DFT results

At the r²SCAN + T-matrix and Boltzmann transport level, a substitutional Ag dopant in cubic diamond (C) (defect conc. 1E20/cm³, zero charge, 3 unpaired e⁻, temp. 300 K, relaxation-time approx.) (remark: this method missed its lab check; leaves out scattering by the defect's spin or reorientation) shows a phonon frequency (below which 50% of the heat is carried) of 12 THz and a phonon mean free path (below which 50% of the heat is carried) of 170 nm. According to PBEsol (partly with r²SCAN force constants) + T-matrix and Boltzmann transport, a vacancy on N's site in BN (F-43m) (charge +3, no free-carrier scattering, 1e20 defects/cm³, 300 K, relaxation-time approximation) (remark: the same calculation in r2SCAN missed its lab check on dopants that give free carriers; the defect's scattering is probably a little low; a lower structure may have been missed; this charge state may not be the stable one) has a phonon frequency (below which 50% of the heat is carried) of 6.0 THz and a phonon mean free path (below which 50% of the heat is carried) of 440 nm. According to r²SCAN + T-matrix and Boltzmann transport, Si-site Ni in zinc-blende Ge0.5Si0.5 (ordered crystal model, 1E20/cm3 uncharged defects, 300 K, relaxation-time approx.) (remark: this method missed its lab check; rough, as its electronic state depends on the k-points; the real, disordered material conducts heat much less well) has a phonon frequency (below which 50% of the heat is carried) of 3.1 THz and a phonon mean free path (below which 50% of the heat is carried) of 45 nm. According to PBEsol (partly with r²SCAN force constants) + T-matrix and Boltzmann transport, C-site P in 3C-SiC (BTE-RTA, T = 300 K, q = +1, n_def = 1e20 cm⁻³, carrier-phonon scattering not included) (remark: the same calculation in r2SCAN missed its lab check on dopants that give free carriers; the defect's scattering is probably a little low; may not be converged in the phonon mesh) has a phonon frequency (below which 50% of the heat is carried) of 3.9 THz and a phonon mean free path (below which 50% of the heat is carried) of 890 nm. According to r²SCAN + T-matrix and Boltzmann transport, Nb on In's site in zinc-blende InP (F-43m) (neutral, 2 unpaired electrons, 1e20 defects/cm³, 300 K, relaxation-time approximation) (remark: this method missed its lab check; leaves out scattering by the defect's spin or reorientation) has a phonon frequency (below which 50% of the heat is carried) of 1.3 THz and a phonon mean free path (below which 50% of the heat is carried) of 550 nm. At the r²SCAN + T-matrix and Boltzmann transport level, As on Ga's site in β-Ga2O3 (C2/m) (octahedral Ga site, neutral, 1e20 defects/cm³, 300 K, relaxation-time approximation) (remark: this method missed its lab check) shows a phonon frequency (below which 50% of the heat is carried) of 2.1 THz and a phonon mean free path (below which 50% of the heat is carried) of 87 nm. According to PBEsol (partly with r²SCAN force constants) + T-matrix and Boltzmann transport, O-site P in m-HfO2 (O site with CN = 3, charge q = +5, P off-site after optimization, akin to a close interstitial–vacancy pair, carrier scattering excluded, defect conc. 1E20/cm³, temperature 300 K, RTA solution) (remark: the same calculation in r2SCAN missed its lab check on dopants that give free carriers; the defect's scattering is probably a little low; the host's anharmonic force constants fit less well than usual) has a phonon frequency (below which 50% of the heat is carried) of 1.9 THz and a phonon mean free path (below which 50% of the heat is carried) of 35 nm. According to HSE06 (partly with r²SCAN force constants) + T-matrix and Boltzmann transport, Y on Zn's site in ZnInGaO4 (R3m) (ordered model, charge +1, no free-carrier scattering, 1e20 defects/cm³, 300 K, relaxation-time approximation) (remark: the same calculation in r2SCAN missed its lab check on dopants that give free carriers; the defect's scattering is probably a little low; the real, disordered material conducts heat much less well) has a phonon frequency (below which 50% of the heat is carried) of 1.6 THz and a phonon mean free path (below which 50% of the heat is carried) of 210 nm.